First-principles data

Formula  Space group  System  Functional  Result
WS2  -  sheet, +0.8% uniaxial strain in its plane, at right angles to a shortest lattice vector  GFN1-xTB (tight binding)  energy relative to the unstrained structure 0.653 meV/atom; σ$_{2D}$ (uniaxial, tensile positive) 0.880 N/m
CsCl-type ruthenium monoaluminide  -  -4.5% uniaxial strain along [001]  PET-OMAD-S (machine-learned potential)  energy relative to the unstrained structure 18.19 meV/atom; σ$_{uniaxial}$ (tensile > 0) -10.46 GPa
monoclinic Al$_{6}$Co$_{2}$RhRu$_{3}$  No. 8  -3.6% biaxial strain in the (001) plane, other dimensions held  DFT (PBEsol)  energy relative to the unstrained structure 58.67 meV/atom; ⟨σ$_{∥}$⟩ (tension positive) -22.43 GPa
hexagonal AlHf$_{2}$N$_{3}$Ti$_{2}$  No. 194  +1% biaxial strain in the (0001) plane  PET-MAD-S 1.6 (machine-learned potential)  energy relative to the unstrained structure 2.510 meV/atom; ⟨σ$_{∥}$⟩ (tension positive) 3.168 GPa